Computed values

Hg2BOF3 (Cm, monoclinic); G0W0 from r2SCAN; calculated difference between the direct and fundamental G0W0 band gaps without excitonic effects 0.00 eV
SrNaP (P-62m, hexagonal); G0W0 from r2SCAN; calculated difference between the direct and fundamental G0W0 band gaps without excitonic effects 0.00 eV
NbAlPbSrO6 (F-43m, cubic); G0W0 from r2SCAN; calculated difference between the direct and fundamental G0W0 band gaps without excitonic effects 0.05 eV
Cs2Se3 (Cmc21, orthorhombic); G0W0 from r2SCAN; calculated difference between the direct and fundamental G0W0 band gaps without excitonic effects 0.06 eV
CsInSiF6 (F-43m); G0W0 from r2SCAN; calculated difference between the direct and fundamental G0W0 band gaps without excitonic effects 0.21 eV
LiLuZnN2 (P3m1); G0W0 from r2SCAN; calculated difference between the direct and fundamental G0W0 band gaps without excitonic effects 0.00 eV
CsF3 (R-3m, rhombohedral); G0W0 from r2SCAN; calculated difference between the direct and fundamental G0W0 band gaps without excitonic effects 0.05 eV